Computed values

At the r²SCAN+rVV10 level, AlN(10-10), starting from the clean surface, with 1.1 N per nm² each exchanged for 3 Cl (0.93 nm² surface cell) (remark: from a provisional projection) shows an average Al-N back-bond ICOHP before surface modification (bonds that stay intact, surface Al that receives 1 added Cl) of -5.81 eV and a mean ICOHP per intact Al–N back bond in the modified surface, surface Al carrying 1 added Cl of -5.59 eV. According to r²SCAN+rVV10, a restructured amorphous Si3N4 surface bearing NH2 and NH following uptake of 3.4 HF per nm² (1.16 nm² surface cell) (remark: a rebuilt layer, which a real surface needn't reach; from a provisional projection; one patch of a glass that a learned potential made) has an average Si-N back-bond ICOHP before surface modification (bonds that stay intact, surface Si that receives 1 added F) of -8.23 eV and a mean ICOHP per intact Si–N back bond in the modified surface, surface Si carrying 1 added F of -8.34 eV. According to r²SCAN+rVV10, initially unpassivated GaN(10-10) with fluorine adsorbed to an areal density of 2.0 atoms/nm² (0.99 nm² surface cell) (remark: from a provisional projection) has an average Ga-N back-bond ICOHP before surface modification (bonds that stay intact, surface Ga that receives 1 added F) of -6.69 eV and a mean ICOHP per intact Ga–N back bond in the modified surface, surface Ga carrying 1 added F of -5.60 eV.